DFT results

Task: estimate the the study of adsorption in HSE06 (starting from r2SCAN's structures) result for the (001) facet of As3 Nb4 (Cmcm).
Answer: adsorption energy of H by HSE06 -0.95 eV

Q: What does the study of adsorption in HSE06 (starting from r2SCAN's structures) give for the (10-10) facet of N1 Sn3 Zr5 (P6_3/mcm)?
A: The adsorption energy of H by HSE06 is -0.822 eV.

Task: estimate the the study of adsorption in HSE06 (starting from r2SCAN's structures) result for the (010) facet of P2 Sr1 (P2_1/c) (remark: at this coverage).
Answer: adsorption energy of H by HSE06 0.42 eV

Q: What does the study of adsorption in HSE06 (starting from r2SCAN's structures) give for the (110) facet of Ag1 Cu1 Ge1 Te4 Zn1 (I-4) (remark: at this coverage)?
A: The adsorption energy of H by HSE06 is 0.52 eV.